WC run on LiAg2Al (space group P4/mmm), +1.5% biaxial strain in the (001) plane finished: calculated band gap = 0.00 eV
PBEsol run on trigonal CdMgTe2 (space group P3m1, No. 156) finished: lowest optical phonon at the zone centre (negative if imaginary) = 31.48 cm⁻¹
GFN1-xTB (tight binding) run on monoclinic Ti2TaVC4 (space group C2/m, No. 12), (001) biaxial strain, ε = -3% finished: energy relative to the unstrained cell = 34.06 meV/atom, mean in-plane stress, positive in tension = -22.61 GPa
LDA run on rhombohedral SrHfO2 (space group R3m, No. 160) (remark: doubtful: it includes the strain energy of another functional's geometry) finished: formation energy = -2.68 eV/atom
PBE run on beta-Pb3P2O8 (space group R-3m) (remark: doubtful: it includes the strain energy of another functional's geometry) finished: formation energy = -1.83 eV/atom; vs experimental value: Pb3P2O8 (C2/c): formation enthalpy -620.3 kcal/mol (single crystal, 298 K)
SevenNet-l3i5 (machine-learned potential) run on Y2GaN3 (space group P3m1) finished: bulk modulus = 113 GPa
PBEsol run on Ge3Si (space group C2/m), -2% biaxial strain in the (001) plane finished: longest distance from Si to its first shell of neighbours = 2.416 Å, strain normal to the (001) plane = 1.333 %
PBE run on tetragonal V2RuFe (space group P4/mmm, No. 123), (100) biaxial strain, ε = +0.8% finished: density of states within about 0.2 eV of the Fermi level = 1.172 states/eV per atom, spin polarisation near the Fermi level = 42.80 %, largest spin moment on one atom = 1.408 μB
PBE run on hexagonal VNb2N3 (space group P-6m2, No. 187), keeping the VW2N3 lattice finished: calculated band gap = 0.00 eV
SevenNet-l3i5 (machine-learned potential) run on cubic TiNbCo4 (space group F-43m, No. 216), (001) biaxial strain, ε = -1.5% finished: volume = 12.4 Å³/atom
PBE+D3(BJ) run on cinnabar-type HgSe (space group P3221), +2.25% biaxial strain in the (0001) plane, other dimensions held finished: energy relative to the unstrained cell = 4.062 meV/atom, mean in-plane stress, positive in tension = 1.024 GPa
r²SCAN run on trigonal Zn4SSe2Te (space group P3m1, No. 156) finished: mean electron effective mass = 0.15 m_e
MACE-MPA-0 (machine-learned potential) run on tetragonal Sc2PN (space group P4/mmm, No. 123) finished: volume = 15.4 Å³/atom
PBE run on ZnTlGaO4 (space group R3m) finished: shear modulus (Hill average) = 45.23 GPa, Young's modulus (Hill average) = 122.5 GPa, elastic constant C11 = 195.3 GPa, elastic constant C12 = 109.2 GPa, elastic constant C13 = 108.7 GPa
r²SCAN run on rhombohedral Ta5CN4 (space group R-3m, No. 166), at 3 GPa finished: volume = 10.7 Å³/atom
PBEsol run on monoclinic W3Ge2Si4 (space group Cm, No. 8), at 8 GPa finished: volume = 13.4 Å³/atom